First-principles data

Formula; Space group; Case; Method; Remark; A in the step energy per length β(w) = β0 + A/w² (w = terrace width) [meV Å]
hexagonal Ru; P6_3/mmc, no. 194; [-12-10] step on the (10-10) surface, no reconstruction, monolayer-high; r2SCAN+rVV10 on rescaled PBEsol geometries; "not checked against measurements; run without spin, though a magnetic state lies lower; not resolved from the numerical error"; 294
cubic Pt; Fm-3m, no. 225; [011] step on the (100) surface, no reconstruction, monolayer-high; LDA on rescaled PBEsol geometries; "not checked against measurements; not converged with the slab's thickness or the k-mesh; fitted to a few narrow terraces"; 704